First-principles data

At the DFT (r2SCAN) level, a Ga dangling bond with three N back-bonds and added NH2 near the Si3N4 interface on the polar faces of Al0.25Ga0.75N (0.6 Å into the Al0.25Ga0.75N from interface 1, the metal face, (0001), of Al0.25Ga0.75N against Si3N4) (remark: one site in one model; the site was built around H, so may be tight; a lower structure may be missing; the passivant also bonds to other atoms; its depth differs with its charge; not checked against measurements) shows a NH2 binding energy (positive = bound) vs. the free radical, charge state 0 before and after of 4.62 eV and a binding energy (positive if bound) relative to a free NH2 radical, Fermi level at mid-gap of Al0.25Ga0.75N of 3.88 eV.
At the HISS level, a Si dangling bond (backed by two N and one O) with an added NH2 near the Si2N2O/Si(001) interface (3.4 Å into the amorphous Si2N2O from interface 2) (remark: one site in one model; the site was built around H, so may be tight; a lower structure may be missing; the passivant also bonds to other atoms; not checked against measurements) shows a NH2 binding energy (positive = bound) vs. the free radical, charge state 0 before and after of 3.58 eV, an E_b (positive = bound) vs. free NH2 radical, E_F = E_VBM of Si of 1.59 eV, a binding energy of NH2 relative to the free radical (positive = bound), Fermi energy at the Si gap centre of 2.29 eV and a binding energy relative to an isolated NH2 radical (positive if bound), E_F at the Si conduction-band minimum of 3.00 eV.